Simulation summary

- MnGeO4 (Cmmm): r2SCAN+U nearest neighbours (Ge–O) 1.87 Å, nearest neighbours (Mn–O) 1.88 Å
- NiTm2As2 (P6_3/mmc): r²SCAN nearest neighbours (Ni–As) 2.33 Å, nearest neighbours (Tm–As) 2.85 Å
- ZrSi2O6 (C2/c): r²SCAN nearest neighbours (Si–O) 1.61 Å, nearest neighbours (Zr–O) 1.97 Å
- Janus SnSeS (P3m1): r2SCAN+rVV10 nearest neighbours (Sn–S) 2.60 Å, nearest neighbours (Sn–Se) 2.68 Å
- Ni3Yb2B6 (Cmmm): r²SCAN nearest neighbours (B–B) 1.74 Å, nearest neighbours (Ni–B) 2.11 Å, nearest neighbours (Yb–B) 2.71 Å
- MoLi4O5 (P-1): r²SCAN nearest neighbours (Mo–O) 1.81 Å, nearest neighbours (Li–O) 2.00 Å
- ordered Hf0.5Ti0.5O2 (I4_1md): r²SCAN nearest neighbours (Ti–O) 1.94 Å, nearest neighbours (Hf–O) 2.06 Å
- PbLi4O4 (Cmcm): r²SCAN nearest neighbours (Li–O) 1.93 Å, nearest neighbours (Pb–O) 2.08 Å
- Ti8BiO7 (Cmmm): r²SCAN nearest neighbours (Ti–O) 1.98 Å, nearest neighbours (Bi–Ti) 2.97 Å
- W2MoSe6 (P3m1): r2SCAN+rVV10 nearest neighbours (Mo–Se) 2.53 Å, nearest neighbours (W–Se) 2.53 Å
- UCr2O6 (P-31m): r2SCAN+U nearest neighbours (Cr–O) 1.97 Å, nearest neighbours (U–O) 2.10 Å
- Ti5CN4 (R-3m): r²SCAN nearest neighbours (Ti–N) 2.11 Å, nearest neighbours (Ti–C) 2.12 Å